When the reaction O-H* + HfCl4 → O-HfCl3* + HCl at a full inhibitor layer of hexanethiol (bound by HexSH + OH* → C6H13S* + H2O; 4.2 per nm²), less one molecule per cell, on amorphous HfO2 with 6.7 OH/nm² (1.19 nm² supercell) is calculated with HSE06-D3(BJ)//r2SCAN+rVV10 (remark: not checked against measurements; one patch of a glass that a learned potential made), the reaction energy from the separated reactants to the adsorbed products is -1.56 eV. We ran harmonic transition-state theory on rev-vdW-DF2 on the reaction cyclo[C(C)CCHCHCH]* → CCHCHCHCC* on Al/Sc-terminated Al3Sc(111) (remark: this method missed its lab check on barriers) and found that its log10 k_fwd (s⁻¹) at 200 °C is 6.3, its log10 k_fwd (s⁻¹) at 300 °C is 7.7, its log10 k_fwd (s⁻¹) at 400 °C is 8.6 and its decadic logarithm of the backward rate coefficient in s⁻¹ at 300 °C is 11.3. When gaseous ScCl (name: scandium monochloride) is calculated with PBE0-D3(BJ)//ωB97X-D3(BJ) (remark: not checked against measurements), the anion vertical electron detachment energy (VEDE) is 1.11 eV. When the N_i defect in hexagonal lanthanum oxide [P-3m1] (in the lowest-energy configuration along its migration path) is calculated with DFT-HSE06 (remark: not checked against measurements), the defect relaxation volume in charge state -3 at E_F = E_VBM is 16.9 Å³ and the V_rel (q = -3, E_F = CBM) is 14.4 Å³. When P42/nmc tetragonal Hf0.5Zr0.5O2, Ca on 3.12% of cation sites, compensating O vacancies on 1.56% of O sites (lattice-matched to the polar phase's (001) plane under -2% biaxial strain, own minimum-energy orientation, cation disorder from a single Zr16Hf15CaO63 SQS) is calculated with DFT-PBEsol (remark: the same calculation in r2SCAN+rVV10 missed its lab check), the average clamped static dielectric constant is 56.8, the zero-frequency relative permittivity along the film normal at constant strain, with the tetrad axis parallel to the normal is 20.5, the lowest principal clamped static permittivity ε^S is 20.3, the intermediate principal static dielectric constant (strain-clamped) is 58.0 and the maximum principal value of the clamped static dielectric tensor (constant strain) is 92.0. When ThCr2Si2-type LaPd2As2 (relaxed using the r2SCAN functional) is calculated with LAK + Boltzmann transport with a constant relaxation time (remark: the same calculation in r2SCAN missed its lab check on Hall coefficients for a constant mean free path), the ordinary R_H at 295 K (H ∥ a, low-field limit, negative if electron-like) is 1.64 ×10⁻¹⁰ m³/C, the ordinary part of the weak-field Hall coefficient at 295 K for H//c (R_H < 0 if electron-like) is 0.794 ×10⁻¹⁰ m³/C and the orientation-averaged normal Hall coefficient at 295 K (low field, negative for n-type conduction) is 1.36 ×10⁻¹⁰ m³/C. We ran ωB97M-V//ωB97X-D3(BJ) on the gas-phase dissociative ionization e⁻ + SiH2Me2 → SiHMe2⁺ + H + 2 e⁻ (remark: not checked against measurements) and found that its 0 K thermochemical threshold energy is 10.57 eV. We ran PBE0-D3(BJ) on the gas-phase reaction W(OEt)6 → W(OH)(OEt)5 + C2H4 (remark: not checked against measurements) and found that its ΔH_298K for the reaction is 78.9 kJ mol⁻¹ and its ΔS_rxn at 298 K and 1 bar is 173 J/(mol K).